Simulation summary

## MoCo$_{2}$Al in P4/mmm, #123
r2SCAN meta-GGA results
remark: doubtful: it relaxed to a cell whose proportions differ from the given one's by over 8%
volume: 13 Å³ per atom

## ordered AlTe0.25Se0.25S0.5 in P3m1, No. 156
DFT-LDA results
mean electron mass: 0.64 electron masses

## InY3Al2N6 in Cm
DFT (PBEsol) results
mean electron mass: 0.26 electron masses

## Sn2ZrTiO4S2 in I4mm
DFT-LDA results
density: 5.127 g/cm³
mean distance to the nearest neighbour: 2.129 Å
lattice constant a: 5.416 Å
lattice constant c: 11.14 Å
mean distance from the Sn site to its 4 nearest neighbours: 2.438 Å

## ZrMo2N3 in P6322, +2.4% biaxial strain in the (11-20) plane, other dimensions held
DFT-LDA results
density of states within about 0.4 eV of the Fermi level: 0.414 states/eV per atom
mean in-plane stress, positive in tension: 17.40 GPa

## LiC in Immm, #71, +3% biaxial strain in the (010) plane
PBEsol+D3(BJ) results
hole mass (harmonic mean over directions): 1.614 m_e
energy relative to the unstrained cell: 6.239 meV/atom
mean in-plane stress, positive in tension: 2.787 GPa

## MgZn$_{3}$O$_{4}$ in P3m1, #156
AM05 results
remark: doubtful: it includes the strain energy of another functional's geometry
energy of formation: -1.7 eV per atom

## Mg$_{5}$Se$_{2}$Te$_{3}$ in R-3m, #166
DFT-LDA results
volume: 23 Å³ per atom

## CuZnO$_{2}$ in R3m, #160
DFT-LDA results
remark: doubtful: it includes the strain energy of another functional's geometry
energy of formation: -1.1 eV per atom

## W$_{2}$SSe$_{3}$ in Pmn2$_{1}$, #31
GFN1-xTB (tight binding) results
calculated smallest direct gap: 1.605 eV

## Hg$_{4}$Se$_{3}$S in P-43m, #215, -1.2% biaxial strain in the (001) plane
rSCAN results
calculated band gap: 0.0 eV

## LaBiAl2O6 in P42/mcm, +1.5% uniaxial strain along [100]
DFT (PBEsol) results
volume: 11 Å³ per atom